DFT results

formula, space group, system, theory, ⁷⁵As nuclear quadrupole coupling constant [MHz], Voronoi atomic spin population ρ [electrons]
zinc-blende GaAs, F-43m, "N on As's site next to interstitial H, charge 0, spin 1/2, about C3v symmetry, nucleus: As with 4 Ga at 2.45 Å, 6.08 Å from the atom with the most spin, mean of 3 alike", r2SCAN on HSE06 geometries, -3.58, 0.020